First-principles data

| crystal | symmetry | functional | result |
|---|---|---|---|
| CuCdAlS3 | No. 8 | r2SCAN | band center ε_3p − E_VBM of occupied S states -4.11 eV |
| ZnPtIrO6 | No. 163 | r2SCAN | effective mass of electrons 6.20 m_0 |